Computed values

an O vacancy with added F near the interface of monoclinic HfO2(001) on amorphous SiO2, 1.5 Å into the monoclinic HfO2 from interface 1 by HSE06 (remark: one site in one model; this method missed its lab check) → transition level above valence band of monoclinic HfO2 (+1/-1) 4.92 eV